DFT results

Q: What does transition-state theory on r²SCAN+rVV10 (no better than guessing on published processes) give for the initial uptake of PH3 with no inhibitor on Si(110), with one H on each top Si atom versus amorphous SiO2 with 4.1 OH per nm² (precursor at 10 Pa) (remark: this method missed its lab check on sticking probabilities; first steps on ideal surfaces, not a film's selectivity; one patch of a glass that a learned potential made; the limits are for a further step that takes 1 s or no time; the slab has a lower form; this approach missed its lab check on selectivity)?
A: The lower limit of log10 of the uptake rate on H-terminated Si(110) over that on SiO2 (400 °C) is 0.1, the lower limit of log10 of the uptake rate on H-terminated Si(110) over that on SiO2 (500 °C) is 0.1, the lower limit of log10 of the uptake rate on H-terminated Si(110) over that on SiO2 (600 °C) is 0.2, the upper limit of log10 of the uptake rate on H-terminated Si(110) over that on SiO2 (400 °C) is 5.5, the upper limit of log10 of the uptake rate on H-terminated Si(110) over that on SiO2 (500 °C) is 5.6 and the upper limit of log10 of the uptake rate on H-terminated Si(110) over that on SiO2 (600 °C) is 5.1.